[optB88-vdW] zinc yttrium silicide Zn2YSi2 [P4/mmm]: cell volume per atom = 17.7 Å3/atom
[PBEsol+D3(BJ)] Li2InGaS3Se [P1] (remark: doubtful: it includes the strain energy of another functional's geometry): enthalpy of mixing ΔH_mix from the C2 end members Li2In2S3Se and Li2Ga2S3Se = 1.206 meV per atom
[r2SCAN+D3(BJ)] Rb2NaRhI4Br2 [C2/m]: mean high-frequency relative permittivity = 3.963, mean long-wavelength refractive index = 1.991
[DFT-LDA] ZrTiS4Br3Cl [P1] (remark: doubtful: it includes the strain energy of another functional's geometry): enthalpy of mixing ΔH_mix from the P1 end members Zr2S4Br3Cl and Ti2S4Br3Cl = 5.258 meV per atom
[DFT (PBEsol)] magnesium zinc oxide MgZn2O3 [I-4m2], -2.25% (110) biaxial strain: E_strain = 4.181 meV per atom, mean biaxial stress (tension positive) = -2.506 GPa
[PBEsol+DMFT] La2CoSi [R3m]: max. long-lived d moment (PM state) = 0.137 μB, largest instantaneous d-shell moment m_inst = 1.437 μB, quasiparticle mass renormalization = 1.097
[DFT (PBEsol)] cesium sodium zinc sulfide CsNaZnS2 [I-4m2]: static dielectric constant κ = 14.9
[PET-OMat-S (machine-learned potential)] Zr3Pd [Pm-3n]: bulk elastic modulus = 104 GPa